formula & system & theory & remark & ratio of free-electron concentration to dopant concentration \\
\hline
crystalline BAs (F-43m) containing 3.12 Te_As impurities per hundred As sites (1.1×10²¹ cm⁻³) & neutral dopants on a regular lattice, r2SCAN cell of the dopant-free crystal, SOC off & r2SCAN & not checked against measurements & 1 \\
Si₃Ge (P-4m2) doped with arsenic to 1.9×10²⁰ cm⁻³ (0.521% of the silicon sites) & ordered alloy host, neutral periodic dopants, site surrounded by 2 Si and 2 Ge, undoped r2SCAN lattice kept, Wyckoff site symmetry mm2, no SOC & TASK on r2SCAN geometries & not checked against measurements; another form is close in energy, and other methods may prefer it & 1 \\
crystalline AlP (F-43m) containing 6.25 Si_Al impurities per hundred Al sites (1.5×10²¹ cm⁻³) & neutral dopants on a regular lattice, r2SCAN cell of the dopant-free crystal, SOC off & LAK on r2SCAN geometries & not checked against measurements & 1 \\
Zn₂SnO₄ (P₄₁₂₂) with 3.12% of the O sites occupied by F (1.5×10²¹ cm⁻³) & neutral dopants in a periodic supercell, site with 3 Zn and 1 Sn neighbours, lattice fixed at the undoped host's r2SCAN values, site symmetry 1, without spin-orbit coupling & LAK on r2SCAN geometries & not checked against measurements; another form is close in energy, and other methods may prefer it & 1 \\
diamond (Fd-3m structure) in which arsenic substitutes for 3.12% of the carbon atoms (5.5×10²¹ impurities per cubic centimeter) & neutral dopants on a regular lattice, r2SCAN cell of the dopant-free crystal, SOC off & LAK on r2SCAN geometries & not checked against measurements & 1 \\
cubic BN (F-43m) containing 2.7×10²¹ cm⁻³ substitutional O on N sites (3.12% site fraction) & neutral dopants on a regular lattice, r2SCAN cell of the dopant-free crystal, SOC off & LAK on r2SCAN geometries & not checked against measurements & 1 \\
R-3c α-Ga₂O₃ with 1.04% F_O (F concentration 6.5×10²⁰ cm⁻³) & neutral dopants on a regular lattice, r2SCAN cell of the dopant-free crystal, SOC off & TASK on r2SCAN geometries & not checked against measurements & 1 \\